{"compound": "Mn5S8", "space_group": "C2/m", "method": "RPBE", "DOS near E_F (about ±0.4 eV) [states/eV per atom]": 0.605, "spin polarization near the Fermi level [%]": 2.84, "largest on-site spin moment [Bohr magnetons]": 2.333}